First-principles data

With RPBE//r²SCAN+rVV10, we obtain for the reaction C2H5S* + H2 → EtSH + H* at a full inhibitor layer of ethanethiol (bound by EtSH → C2H5S* + ½ H2; 5.9 per nm²) on clean (110) facet of Mo (supercell area of 1.54 nm²) (remark: r2SCAN+rVV10 missed its lab check on layers' densities and losses) an E(adsorbed products) − E(separated reactants) of 1.08 eV, a ΔE_rxn (separated reactants → separated products) of 0.26 eV and a by-product desorption energy of -0.82 eV.
Calculations on H2O* dissociation to OH* + H* on O/Ru(10-15) with 13.3 O atoms/nm² (A = 1.35 nm²) with RPBE//rev-vdW-DF2 (remark: not checked against measurements; the layer rearranges into a higher form than its reference, and a lower one may exist; the search may have missed a lower arrangement of the layer) yield a ΔE_r (each adsorbed species calculated separately) of 1.24 eV.
With ωB97M-V//r²SCAN+rVV10, we obtain for the reaction O-H* + Hf(NMe2)4 → O-Hf(NMe2)3* + HNMe2 (Hf(NMe2)4 = tetrakis(dimethylamido)hafnium) at a full inhibitor layer of pivalic acid (bound by tBuCOOH + OH* → C5H9O2* + H2O; 3.3 per nm²) on amorphous HfO2 with 6.7 OH per nm² (1.19 nm² cell) (remark: not checked against measurements; a surface atom is drawn up, over an unknown barrier; one patch of a glass that a learned potential made) an E(adsorbed products) − E(separated reactants) of 0.81 eV and a ΔE_rxn (separated reactants → separated products) of 1.07 eV.
With optB88-vdW//rev-vdW-DF2, we obtain for the reaction Rh(MeCp)* → Rh* + (MeCp)* on Rh(211) (remark: this method puts whole depositions too far uphill) a ΔE_r (each adsorbed species calculated separately) of 0.08 eV.